DFT results

- Sr₃Ag₂As₃ (Cmcm): r2SCAN meta-GGA net spin moment 0.00 Bohr magnetons per atom
- K₈Ba₈Nb₇AsS₃₂ (Pm): HSEsol atomic volume 28.0 A^3/atom
- KZr4Ni2P3Te2 (R-3m): r2SCAN meta-GGA calculated density 6.02 g/cm³, formation energy with respect to competing phases 20 meV per atom, E_coh 5.25 eV per atom, DOS at the Fermi level 0.38 per eV per atom
- Rb3NaMg6Sn2O12 (C2/m), (001) surface: r2SCAN meta-GGA semilocal ionisation potential IP = E_vac − E_V 1.23 eV, electron affinity E_ea calculated with a semilocal XC functional -2.71 eV